First-principles data

compound  space group  system  functional  remark  result
In3AlF6  Immm, orthorhombic  (101) facet  r²SCAN  perhaps lowered by a distortion  surface energy σ 0.1 J m-2
Ga(SO4)F  C2/c, monoclinic  -  r2SCAN+rVV10  -  magnetization M 0.0 μ_B/atom
Ti9Fe4Ir3Bi2  P4mm, tetragonal  (001) facet  r²SCAN  on the Bi side of (001), next to Fe and Ti  EFS(H2 dissociation, adjacent fragments, r²SCAN) 0.12 eV
BaLa12Sn2MoO24  P-1, triclinic  -  HSE  -  calculated band gap 1.5 eV
PbZn2O4  R-3, rhombohedral  -  r²SCAN  -  calculated band gap 0.6 eV
AcB6  Cmmm, orthorhombic  -  r²SCAN  -  volume per atom 14 Å³ per atom
Zr3O2  R-3c, rhombohedral  (10-11) facet  r²SCAN  -  work function Φ 2.9 eV
KC2HO2N10·H2O  P2_1/c, monoclinic  -  r²SCAN  -  calculated band gap 3.5 eV